Computed values

formula  symmetry  case  method  remark  aggregate compressional wave velocity VP [km s⁻¹]  shear sound speed (polycrystalline) [km s⁻¹]  θD from the mean sound velocity [K]  experiment
SnOS  P213  -  PBE  -  4.357  1.378  184.2  -
full-Heusler Ru2AlTi  -  -  MACE-MPA-0 (machine-learned potential)  -  6.474  3.599  492.2  -
AlCr3N  #221  -  MACE-MPA-0 (machine-learned potential)  -  7.337  3.502  523.0  -
ScGa3N4  Pm-3m  -  SevenNet-0 (machine-learned potential)  -  7.855  4.431  674.2  -
ordered AlP0.25As0.75  #8  -  PBE+D3(BJ)  -  6.241  3.510  414.3  -
cubic barium stannate  -  -  CHGNet 0.3.0 (machine-learned potential)  -  5.271  2.797  380.0  longitudinal speed of sound 6373 m/s (ceramic, 95% dense, ultrasonic pulse-echo), transverse speed of sound 3333 m/s (cubic perovskite), Debye temperature 497 K (cubic, single crystal, calorimetric, undoped, flux-grown, specific heat)
Nowotny–Juza lithium zinc nitride  -  -  MACE-MPA-0 (machine-learned potential)  -  6.858  4.077  627.1  -
PdTi  #221  on the lattice of HfPd  MACE-MPA-0 (machine-learned potential)  -  3.695  1.539  196.3  -
SnGe  P63/mmc  -  r2SCAN  -  3.555  1.706  197.3  -
rocksalt indium nitride  -  -  LDA  -  6.244  3.570  510.2  InN (P63mc): Debye temperature 660 K (calorimetric, fit over narrow temperature range, heat capacity Debye fit)
Ga3Sr  #221  -  PBE+D3(BJ)  -  3.807  2.330  272.2  -
lead selenide  #225  at 4 GPa  WC  -  3.712  2.004  221.9  PbSe (Fm-3m) at ambient pressure: longitudinal speed of sound 3200 m/s, or 3.2 km/s (300 K, ultrasonic pulse-echo), transverse speed of sound 1.75 km/s (300 K, ultrasonic pulse-echo), Debye temperature 138 K (200 K, calorimetric)
tin monosulfide  #225  on the lattice of SnSe  SevenNet-0 (machine-learned potential)  -  3.521  2.001  218.6  unstrained SnS (Pnma): longitudinal speed of sound 3715 m/s, or 3.715 km/s (ultrasonic pulse echo), transverse speed of sound 1701 m/s (ultrasonic pulse echo); unstrained SnS (orthorhombic, Pnma): Debye temperature 270 K (80 K)
manganese selenide  #225  -  MACE-MPA-0 (machine-learned potential)  not the ground state  4.211  2.334  284.7  Debye temperature 360 K (cubic)
Pd  Fm-3m  -  GFN1-xTB (tight binding)  -  3.793  0.871  118.0  longitudinal speed of sound 4540 m/s, or 4.54 km/s (fcc, 293 K), transverse speed of sound 1900 m/s, or 1.9 km/s (fcc), Debye temperature 275 K (fcc, 298 K, calorimetric)
In3Gd  #221  -  CHGNet 0.3.0 (machine-learned potential)  -  2.854  0.915  105.3  -
vacancy-ordered double perovskite cesium hexachlorostannate  -  -  MACE-MPA-0 (machine-learned potential)  -  2.318  1.375  139.0  -
cubic NbSrO3  -  -  SevenNet-l3i5 (machine-learned potential)  -  6.878  3.545  494.0  -
Sc3BSn  Pm-3m  -  PBEsol  -  6.441  4.038  491.6  -
rocksalt tin telluride  -  -  TPSS  -  3.554  2.102  217.1  longitudinal speed of sound 3250 m/s (ultrasonic pulse echo), transverse speed of sound 1750 m/s (ultrasonic pulse echo), Debye temperature 130 K (calorimetric, specific heat)
antiperovskite La3InN  Pm-3m  -  PET-OMat-S (machine-learned potential)  -  4.210  2.467  270.8  -
antiperovskite PbSr3O  #221  -  PBEsol  -  4.004  2.493  272.9  -
gahnite (zinc aluminate)  -  -  SevenNet-l3i5 (machine-learned potential)  -  8.464  4.636  720.0  -
simple cubic germanium  -  -  MACE-MPA-0 (machine-learned potential)  -  4.059  2.131  261.7  Ge (Fd-3m): longitudinal speed of sound 5400 m/s (low frequency), transverse speed of sound 3.18 km/s (298 K, quasi-isotropic); Ge (cubic, Fd-3m): Debye temperature 366 K (300 K)
rubidium auride  #221  on the lattice of CsAu  LDA  -  1.815  1.058  109.2  -
ordered SnSe0.75S0.25  #221  on the lattice of Pb4Se3S  optB88-vdW  -  3.791  2.240  238.2  -
AlCuIr  #216  -  PET-OMat-S (machine-learned potential)  -  4.004  0.564  77.37  -
alpha-cesium tin iodide  #221  -  PBEsol  -  2.555  1.361  125.8  -
Mg2Lu  #227  -  MACE-MPA-0 (machine-learned potential)  -  3.883  2.239  252.9  -
CuAu-ordered In0.5Ga0.5Sb  -  -  PBE  doubtful: the run may have ended in a false, metastable or unconverged electronic or spin state  3.586  2.002  206.4  -
Co4WNb  #216  -  PET-OMat-S (machine-learned potential)  -  5.764  3.183  457.0  -
Ni2Na  #227  -  PET-OMat-S (machine-learned potential)  -  5.223  2.997  410.5  -